Computed values

Calculations on Sr2BiSbO6 [R3] with HSE (remark: doubtful: the cell and its end members may not have kept one structure) yield an energy of mixing from SrBiO3 and SrSbO3 in the R3 structure of -149.7 meV/atom.